{"formula": "damiaoite (PtIn2)", "case": "(211) slab", "xc": "r2SCAN", "surface energy [J/m²]": 1.09}
{"formula": "CASN", "sg": "Cc", "case": "(010) slab", "xc": "r2SCAN", "surface energy [J/m²]": 1.78}
{"formula": "vanadium boride (V3B2)", "sg": "P4/mbm", "case": "(211) slab", "xc": "r2SCAN", "surface energy [J/m²]": 3.69}
{"formula": "Ba2Nb5O9", "sg": "P4/mmm", "case": "(001) surface", "xc": "r2SCAN", "surface energy [J/m²]": 1.11}
{"formula": "LaTi6O12", "sg": "C2/m", "case": "(10-1) surface", "xc": "r2SCAN", "surface energy [J/m²]": 0.87}
{"formula": "low-temperature magnesium nickel hydride", "case": "(111) slab, no spin", "xc": "r2SCAN", "surface energy [J/m²]": 0.63}
{"formula": "calcium bismuth oxide (Ca3Bi2O)", "sg": "Pbam", "case": "(010) slab", "xc": "r²SCAN+rVV10", "surface energy [J/m²]": 0.64}
{"formula": "monoclinic Y2O3", "sg": "C2/m", "case": "(20-1) surface", "xc": "r2SCAN", "surface energy [J/m²]": 0.91, "experiment": "Y2O3 (monoclinic, C2/m): mean surface energy 2.78 J/m² (surface enthalpy)"}
{"formula": "lithium silver fluoride (Li2AgF6)", "sg": "P42/mnm", "case": "(110) slab", "xc": "r2SCAN", "surface energy [J/m²]": 0.38}
{"formula": "A15 Ti3Ir", "case": "(210) slab", "xc": "PBEsol", "surface energy [J/m²]": 2.30}
{"formula": "manganese iron germanide (MnFe4Ge6)", "sg": "C2", "case": "(11-1) slab", "xc": "r2SCAN", "surface energy [J/m²]": 1.18}
{"formula": "titanium indium carbide (Ti2InC)", "sg": "P63/mmc", "case": "(10-11) slab", "xc": "r2SCAN", "surface energy [J/m²]": 2.03}
{"formula": "WSi", "sg": "P213", "case": "(201) surface", "xc": "r2SCAN", "surface energy [J/m²]": 2.57}
{"formula": "Al2CS", "sg": "I-42d", "case": "(112) slab", "xc": "r²SCAN+rVV10", "remark": "may be polar", "surface energy [J/m²]": 2.34}
{"formula": "strontium zinc arsenide (SrZn2As2)", "sg": "P-3m1", "case": "(10-12) slab", "xc": "r2SCAN", "surface energy [J/m²]": 0.62}
{"formula": "Lu2MnSn2 intermetallic", "sg": "C2/m", "case": "(31-3) slab", "xc": "r2SCAN", "surface energy [J/m²]": 1.05}
{"formula": "Li3V2Sb4", "sg": "P63/mmc", "case": "(10-12) surface", "xc": "r2SCAN", "surface energy [J/m²]": 0.77}
{"formula": "strontium copper arsenide (SrCu6As4)", "sg": "I4/mmm", "case": "(105) slab", "xc": "r2SCAN", "surface energy [J/m²]": 0.48}
{"formula": "HfV2Ga4 intermetallic", "sg": "I4/mmm", "case": "(110) slab", "xc": "r2SCAN", "surface energy [J/m²]": 1.83}
{"formula": "Sc2Ni2Pb intermetallic", "sg": "Cmmm", "case": "(111) slab, no spin", "xc": "r2SCAN", "surface energy [J/m²]": 1.20}
{"formula": "scandium gold germanide (ScAuGe)", "sg": "P63mc", "case": "(11-23) slab", "xc": "r2SCAN", "surface energy [J/m²]": 1.35}
{"formula": "D019 trititanium aluminide", "case": "(20-21) slab", "xc": "r2SCAN", "surface energy [J/m²]": 2.12}
{"formula": "Ag4HgGe2S7", "sg": "Cc", "case": "(11-1) slab", "xc": "r2SCAN", "remark": "may be polar", "surface energy [J/m²]": 0.32}
{"formula": "Pm5Cu6", "sg": "Cmmm", "case": "(010) surface", "xc": "r2SCAN", "surface energy [J/m²]": 0.80}
{"formula": "lithium holmium palladium oxide (LiHoPd6O8)", "sg": "Pm-3", "case": "(100) slab", "xc": "r²SCAN+rVV10", "surface energy [J/m²]": 1.64}
{"formula": "L21-Ni2TiAl", "case": "(211) slab, no spin", "xc": "r2SCAN", "surface energy [J/m²]": 2.31}
{"formula": "YVFe11 intermetallic", "sg": "Imm2", "case": "(013) slab", "xc": "r2SCAN", "surface energy [J/m²]": 2.29}
{"formula": "Au7Tl2 intermetallic", "sg": "R-3m", "case": "(11-23) slab", "xc": "r2SCAN", "surface energy [J/m²]": 0.61}
{"formula": "silver nickel fluoride (Ag3NiF6)", "sg": "P21/c", "case": "(111) slab", "xc": "r2SCAN", "surface energy [J/m²]": 0.47}
{"formula": "BaPtIn2 intermetallic", "sg": "Cmcm", "case": "(041) slab", "xc": "r2SCAN", "surface energy [J/m²]": 0.71}
{"formula": "scandium oxide (Sc5O6)", "sg": "C2/m", "case": "(001) slab", "xc": "r2SCAN", "surface energy [J/m²]": 1.46}
{"formula": "Cu2BeI4", "sg": "I-42m", "case": "(211) surface", "xc": "r²SCAN+rVV10", "surface energy [J/m²]": 0.30}